Simulation summary

We ran r2SCAN+rVV10 on As6 In8 Te3 in Cm, monoclinic and found that its enthalpy of formation is -0.37 eV/atom.